{"compound": "cubic diamond (C)", "system": "arsenic at an interstitial site, charge +2, 1 unpaired electron, no free-carrier scattering, 1e20 defects/cm³", "method": "r2SCAN + T-matrix and Boltzmann transport", "remark": "this method missed its lab check on dopants that give free carriers; leaves out scattering by the defect's spin or reorientation", "mode-averaged phonon-defect scattering rate at ν = 4 THz [ns⁻¹]": 4.7, "mode-averaged phonon-defect scattering rate at ν = 6 THz [ns⁻¹]": 260, "mode-averaged phonon-defect scattering rate at ν = 8 THz [ns⁻¹]": 480, "mode-averaged phonon-defect scattering rate at ν = 12 THz [ns⁻¹]": 260, "mode-averaged phonon-defect scattering rate at ν = 16 THz [ns⁻¹]": 200, "mode-averaged phonon-defect scattering rate at ν = 24 THz [ns⁻¹]": 160}
{"compound": "amorphous oxide of Ga and Zn in the atomic ratio 1:1", "system": "O atom (bonded to 4 Zn at 1.94 to 2.04 Å), defect-free, quenched sample 1", "method": "HSE06 on r2SCAN geometries", "remark": "such values missed their lab check; a learned potential made the glass; the sign means little, as η is near 1", "¹⁷O NMR quadrupolar coupling parameter C_Q [MHz]": 1.54}
{"compound": "HfOsSi", "space_group": "Ima2, no. 46", "system": "r2SCAN structure, axes c < a < b", "method": "DFT (PBEsol)", "vF (Fermi-surface average) [×10⁵ m/s]": 3.97}
{"compound": "a-Hf2Si2O5N2", "system": "reaction Hf-N + H2O → Hf-OH + H-N of one molecule with one Hf-N bond, at one 2.01 Å bond picked for a low transition state, with the attacked Hf bonded to 3 O and 2 N, and the leaving N to 4 Hf at angles of 96°, 103° and 151° to the bond", "method": "r2SCAN+rVV10", "remark": "this method missed its lab check on reaction energies; a learned potential made the glass; other bonds change too; the search is unsure in glasses with a metal; the attacked bond doesn't fully break", "E(product) − E(empty glass) − E(free molecule) [eV]": -1.69}
{"compound": "amorphous TiO2 surface with an OH density of 4.1 nm⁻²", "system": "reaction O-H* + HfCl4 → O-HfCl3* + HCl at a full inhibitor layer of butylphosphonic acid (bound by BuPO3H2 + OH* → PC4H10O3* + H2O; 3.4 per nm²), less one molecule per cell,, 1.46 nm² cell", "method": "r2SCAN+rVV10", "remark": "not checked against measurements; one patch of a glass that a learned potential made; the reference layer relaxed to a lower form", "reaction energy between isolated reactants and isolated products [eV]": 1.23}
{"compound": "SiO2", "system": "primary Si recoil, α-quartz structure, bonded to 4 O, 180-atom cell at 0 K, kicked along [-0.76 1 -0.24 0.7], 9° from pointing at a bonded neighbour, on a line that passes 0.2 Å from the O atom 1.6 Å ahead, one trajectory after a recoil of 29.7 eV", "method": "r2SCAN molecular dynamics", "t(E_pot,max) [fs]": 60.1, "displacement of the primary knock-on atom from its lattice site at maximum potential energy [Å]": 0.75, "O–O distance of closest approach in the simulation cell [Å]": 1.60, "minimum O–Si distance reached in the cell [Å]": 1.14, "Si–Si distance of closest approach in the simulation cell [Å]": 2.44}
{"compound": "Cl–Kr pair (neutral atoms, isolated)", "system": "lowest electronic state found, relative to the separate atoms", "method": "scalar-relativistic r2SCAN", "remark": "not checked against measurements", "interatomic potential at 1.8 Å [eV]": 6.166, "interatomic potential at 2 Å [eV]": 2.821, "interatomic potential at 2.2 Å [eV]": 1.170, "interatomic potential at 2.4 Å [eV]": 0.404, "interatomic potential at 2.6 Å [eV]": 0.078, "interatomic potential at 2.8 Å [eV]": -0.043}
{"compound": "bare α-Al2O3(0001)", "system": "C atom (bonded to 3 H and O) of intact adsorbed MeOH, coverage 0.73 per nm²", "method": "r2SCAN+rVV10", "internuclear distance of the carbon-hydrogen bond [Å]": 1.09, "internuclear distance of the carbon-oxygen bond [Å]": 1.46, "height relative to the topmost heavy atom of the surface before adsorption [Å]": 2.8}
{"compound": "amorphous oxide of Ga and Zn in the atomic ratio 5:1", "system": "Ga atom (neighbours O at 1.88, 1.93, 1.93 and 2.14 Å; H at 1.55 Å; nearest metal Ga at 2.88 Å; 1.55 Å from the defect) at an O vacancy holding one H (charge -1; as H on metal; the missing O was bonded to 3 Ga; nearest metals Ga at 1.6 Å, Ga at 1.8 Å, Ga at 2.1 Å, Ga at 3.4 Å and Ga at 3.4 Å)", "method": "r2SCAN ΔSCF", "remark": "not checked against measurements; a learned potential made the glass; metals trap two of the electrons, and in HSE06 such forms are almost never as stable as charge +1; without the cell's charged background, about 0.2 eV higher per unit of positive charge", "Ga 2p core-level shift (CLS) from the mean Ga binding energy in the pristine film [eV]": -0.79}
{"compound": "a-InGaZnO4 (low density, 5.53 g/cc)", "system": "O atom (bonded to 1 In, 1 Ga and 1 Zn; 2.51 Å from the defect) at an O vacancy holding one H (charge -1; as H on metal; the missing O was bonded to 1 Ga and 2 Zn; nearest metals Zn at 1.8 Å, Zn at 2.5 Å, Ga at 2.7 Å, Zn at 3.4 Å and Ga at 3.8 Å)", "method": "DFT (r2SCAN)", "remark": "such values missed their lab check; a learned potential made the glass; metals trap two of the electrons, and in HSE06 such forms are almost never as stable as charge +1", "¹⁷O NMR quadrupolar coupling parameter C_Q [MHz]": 5.56, "electric-field-gradient (EFG) asymmetry η": 0.36}
{"compound": "amorphous InGaZnO_x (In/Ga/Zn molar ratio 3/1/2)", "system": "In atom (neighbours O at 2.05, 2.11, 2.18 and 2.28 Å; nearest metal Zn at 2.91 Å; 2.23 Å from the defect) at an O vacancy (charge +1; the missing O was bonded to 2 In and 1 Ga; nearest metals Ga at 1.7 Å, In at 2.2 Å, In at 2.4 Å, Ga at 3.2 Å and Zn at 3.4 Å)", "method": "LAK on r2SCAN geometries", "remark": "not checked against measurements; a learned potential made the glass; it may ionize in a larger cell; the isotropic part lacks core polarization; this form is never the stable one in HSE06", "¹¹⁵In isotropic hyperfine coupling constant [MHz]": 803, "¹¹⁵In A-tensor principal value (smallest by absolute value) [MHz]": 751, "middle eigenvalue of the In-115 hyperfine matrix (ordered by magnitude) [MHz]": 758, "¹¹⁵In hyperfine coupling tensor principal component (largest in magnitude) [MHz]": 901}
{"compound": "Pt", "space_group": "Fm-3m, no. 225", "system": "freestanding 1.11 nm thick membrane with (110) surface orientation, made, 8 atomic layers, 300 K, current along [1-10]", "method": "DFT (PBEsol)", "remark": "not checked against measurements", "Sharvin conductance per unit width with EF shifted by -0.2 eV [G₀/nm]": 25.3, "Sharvin conductance per unit width with EF shifted by -0.1 eV [G₀/nm]": 26.7, "Sharvin conductance per unit width with EF shifted by +0.1 eV [G₀/nm]": 24.7, "Sharvin conductance per unit width with EF shifted by +0.2 eV [G₀/nm]": 21.4}